Computed values

* AlGa₃SbAs₃ [#160]: LDA (remark: doubtful: it includes the strain energy of another functional's geometry) energy of mixing ΔE_mix (reference states: Al₄SbAs₃ and Ga₄SbAs₃, both in space group P-43m) 3.715 meV atom⁻¹